Formula  Space group  Case  Functional  Remark  Result
rhombohedral RuCrO3  R3c  -  PET-OMat-S (machine-learned potential)  not the ground state  volume per atom 10.6 Å³ per atom
CoPtCu  P3m1  +0.8% biaxial strain in the (0001) plane  PBEsol  -  DOS within ~0.2 eV of E_F 0.942 states/eV per atom; average Fermi velocity 3.620 10⁵ m/s; spin polarisation of the electronic states near the Fermi level -62.14 %; maximum atom-resolved spin moment 1.773 Bohr magnetons; strain energy E_s 1.843 meV/atom; ⟨σ_∥⟩ (tension positive) 3.314 GPa
monoclinic GeAs2S2Te2  Cm  -  PET-OMat-S (machine-learned potential)  -  volume per atom 28.8 Å³ per atom
trigonal ZnMgO2  P3m1  ordering with P3m1 symmetry, 33% of pairs unlike  MACE-MPA-0 (machine-learned potential)  -  volume per atom 12.3 Å³ per atom
Sb4S3Se3  P21/m  -  rSCAN  -  CBM effective mass 0.35 m0
ZrVSe4  Pc  -  r2SCAN  -  magnetization M 0.17 μB/atom
cubic GeCo  Pm-3m  -  PW91  -  volume per atom 12.6 Å³ per atom
rhombohedral Li2SbVO6  R-3  constrained to the Li2SbNbO6 lattice  HSE06  -  calculated direct gap E_g,dir 3.010 eV
trigonal Zn3CdO4  P3m1  -  SCAN  -  CBM effective mass 0.12 m0
tetragonal InMn2CuTe4  I-42m  -  PBE  -  CBM effective mass 0.69 m0
Zr2Se3S  -  nanosheet  MS2  -  EA 5.22 eV
hexagonal ZnCo  P-6m2  -  PBE  -  volume per atom 12.3 Å³ per atom
B2 CdNd  -  ε_biax = -1% in the (110) plane  SevenNet-l3i5 (machine-learned potential)  -  volume per atom 28.6 Å³ per atom
hcp Ni  -  under uniaxial strain of +1.6% in the [1-100] direction  r2SCAN  -  min. optical phonon freq. at Γ (imag. as negative) 106.7 cm^-1
trigonal SiGe  P-3m1  -  HSE06  -  calculated direct gap E_g,dir 0.903 eV
triclinic TiMgS3  P1  -  PBEsol  -  volume per atom 19.3 Å³ per atom